DFT results

At the r²SCAN on HSE06 geometries level, a manganese dopant on a gallium site in zinc blende gallium monoarsenide (spin-5/2 center with charge -1 and near-T_d symmetry) shows a summed spin population Σρ(As) of 0.21 electrons, a summed spin population Σρ(Ga) of 0.21 electrons and a summed spin population Σρ(Mn) of 4.58 electrons.